With rev-vdW-DF2, we obtain for Si(OEt)4 adsorbed on bare Ru(0001) (molecularly adsorbed at 0.99 per nm²) a shortest O-Ru bond length between adsorbate and surface of 2.32 angstrom.